When Pd2Co5NiGe4 (Fmm2) is calculated with DFT-PBEsol, the mass density is 9.393 g/cm³, the nearest-neighbor distance averaged over all atoms is 2.349 Å, the a-axis length is 7.074 Å, the cell parameter along the b axis is 7.078 Å, the c-axis lattice parameter is 12.10 Å and the ⟨d⟩ from the Pd site to its 9 NNs is 2.654 Å.
We ran DFT-r2SCAN on FeNi2Te3 (R-3c) and found that its mass density is 8.054 g/cm³, its nearest-neighbor distance averaged over all atoms is 2.636 Å, its a-axis length is 7.063 Å, its c-axis lattice parameter is 15.92 Å, its mean Fe–neighbor distance (8 nearest neighbors) is 2.700 Å and its mean Ni–neighbor distance (8 nearest neighbors) is 2.687 Å.
When SeO3 (P6322) is calculated with DFT-r2SCAN, the mass density is 5.746 g/cm³, the nearest-neighbor distance averaged over all atoms is 1.833 Å, the a-axis length is 4.510 Å, the c-axis lattice parameter is 4.166 Å and the ⟨d⟩ from the Se site to its 6 NNs is 1.833 Å. Measurements on SeO3 (P-421c) find a density of 3.44 g/cm³.
We ran DFT-r2SCAN on LaHf2Ni (P4/mmm) and found that its mass density is 10.77 g/cm³, its nearest-neighbor distance averaged over all atoms is 2.878 Å, its a-axis length is 3.272 Å, its c-axis lattice parameter is 7.986 Å and its ⟨d⟩ from the Hf site to its 5 NNs is 2.790 Å.
When Zr3TiO8 (P-43m) (-1.6% (001) biaxial strain) is calculated with DFT-r2SCAN, the mass density is 5.814 g/cm³, the nearest-neighbor distance averaged over all atoms is 1.985 Å, the shortest O–neighbor distance in the first coordination shell is 1.851 Å, the first-shell O bond distance (max.) is 2.131 Å and the strain perpendicular to the (001) plane is 1.296 %.
When Ge7S3Se4 (R3m) is calculated with DFT-PBEsol, the mass density is 5.255 g/cm³, the nearest-neighbor distance averaged over all atoms is 2.618 Å, the a-axis length is 3.852 Å, the c-axis lattice parameter is 67.90 Å and the ⟨d⟩ from the Ge site to its 6 NNs is 2.757 Å.
When CaAuSi3 (I4mm) is calculated with DFT-r2SCAN, the mass density is 5.776 g/cm³, the nearest-neighbor distance averaged over all atoms is 2.616 Å, the a-axis length is 4.318 Å, the c-axis lattice parameter is 9.906 Å and the ⟨d⟩ from the Au site to its 5 NNs is 2.497 Å.
We ran DFT-r2SCAN on zinc-blende ZnS ([110] axis strained uniaxially by +2%) and found that its mass density is 4.108 g/cm³, its nearest-neighbor distance averaged over all atoms is 2.334 Å, its shortest S–neighbor distance in the first coordination shell is 2.334 Å, its first-shell S bond distance (max.) is 2.344 Å and its average transverse strain is -0.593 %. As measured, unstrained ZnS (sphalerite, F-43m) has a density of 4 g/cm³ (natural, 1.18 wt% Fe).
We ran DFT-r2SCAN on YLuAl2O6 (R-3) and found that its mass density is 5.533 g/cm³, its nearest-neighbor distance averaged over all atoms is 1.934 Å, its a-axis length is 5.234 Å, its c-axis lattice parameter is 15.71 Å and its ⟨d⟩ from the Lu site to its 6 NNs is 2.230 Å.
When Ta3GaB3 (Imm2) is calculated with DFT-r2SCAN, the mass density is 12.50 g/cm³, the nearest-neighbor distance averaged over all atoms is 2.199 Å, the a-axis length is 3.098 Å, the cell parameter along the b axis is 3.251 Å, the c-axis lattice parameter is 17.01 Å and the mean B–neighbor distance (2 nearest neighbors) is 1.983 Å.
We ran DFT-r2SCAN on VRuIr6 (P4/mmm) and found that its mass density is 19.45 g/cm³, its nearest-neighbor distance averaged over all atoms is 2.695 Å, its a-axis length is 5.401 Å, its c-axis lattice parameter is 3.821 Å and its ⟨d⟩ from the V site to its 12 NNs is 2.697 Å.
We ran DFT-r2SCAN on AlN (R3m) and found that its mass density is 3.271 g/cm³, its nearest-neighbor distance averaged over all atoms is 1.889 Å, its a-axis length is 3.094 Å, its c-axis lattice parameter is 37.65 Å and its shortest interatomic distance involving Al is 1.887 Å. When AlN (wurtzite, P63mc) is measured, the density is 3.3 g/cm³ (298 K).